Calculated properties

DFT-r2SCAN gives an ordered Ga0.75Al0.25As(010) slab [No. 8] (thickness t = 9.9 Å) an IP of 5.47 eV.
HSE06@PBE predicts that the (0001) surface of Y2O3 [R-3c] (10.0 Å film) has an IP of 4.78 eV.
r2SCAN+rVV10 predicts that a 2D sheet of MoSSe [No. 186] (1-layer-thick film) (remark: doubtful) has an IP of 5.48 eV.
rev-vdW-DF2 predicts that a WZ InAs(11-20) slab (thickness t = 8.7 Å) has an IP of 5.25 eV. In the lab, InAs (F-43m) shows an ionisation energy of 5.31 eV (photothreshold).
PW91 predicts that the (10-10) surface of wurtzite CdTe [P63mc] (16.2 Å film) has an IP of 5.27 eV. As measured, CdTe (phase not stated) has an ionisation energy of 5.78 eV (photothreshold).
DFT-PBEsol gives the (110) surface of MgO [Fm-3m] (8.9 Å film) an IP of 4.70 eV. As measured, MgO (Fm-3m) has an ionisation energy of 6.7 eV (MIES).
PBE0@PBE predicts that an ordered Mg0.5Cd0.5Te(11-20) slab [No. 156] (thickness t = 6.9 Å) has an IP of 6.44 eV.
PBE0@PBE gives a 2D sheet of ordered InSe0.5S0.5 [No. 160] (3-layer-thick film) (remark: doubtful) an IP of 6.67 eV.
DFT (LDA) predicts that the (010) surface of InGaAlAs3 [Imm2] (6.2 Å film) has an IP of 5.18 eV.
revPBE predicts that a NiWO4(001) slab [No. 13] (thickness t = 5.0 Å) has an IP of 6.17 eV.
DFT-PBEsol predicts that an ordered Mg0.5Zn0.5O(11-20) slab [No. 156] (thickness t = 6.5 Å) has an IP of 5.81 eV.
optB86b-vdW gives the (11-20) surface of Cd2MgS3 [P3m1] (8.2 Å film) an IP of 6.29 eV.
HSE06@PBE gives a 2D sheet of PdPtTe2S2 an IP of 5.66 eV.
DFT-PBE gives an ordered In0.2Ga0.4Al0.4Sb(100) slab [No. 44] (thickness t = 8.9 Å) an IP of 4.69 eV.
DFT-PBE predicts that the (001) surface of rock-salt BaO [Fm-3m] (11.2 Å film) has an IP of 3.05 eV. In experiments on BaO (Fm-3m), the ionisation energy is 5 eV (photoemission threshold).
DFT-r2SCAN gives a Ba2SnPbO6(100) slab [No. 87] (thickness t = 11.8 Å) an IP of 6.16 eV.